First-principles data

Q: What does r²SCAN with HSE06 band edges give for a silicon dopant on an arsenic site in monoclinic AsAuO4 (C2/c, #15) (reservoirs: phases into which the host would decompose)?
A: The formation energy with Fermi level at valence band top (charge +1) is 2.51 eV, the formation energy with Fermi level at valence band top (charge 0) is 2.28 eV and the formation energy with Fermi level at valence band top (charge -1) is 3.86 eV.

Task: estimate the r²SCAN+rVV10 with HSE06 band edges result for the cesium vacancy in monoclinic Ac2Cs2Se6Zr (C2/m, #12) (remark: further charges may be stable).
Answer: emission width at 300 K (electron capture at charge 0) 0.51 eV